First-principles data

## reaction AlCpI* → Al(Cp)* + I* on Al-terminated Ni2Al3(10-11)
RPBE//rev-vdW-DF2 results
remark: this method puts whole depositions too far uphill
energy change of the surface reaction, each species adsorbed on its own: -0.82 eV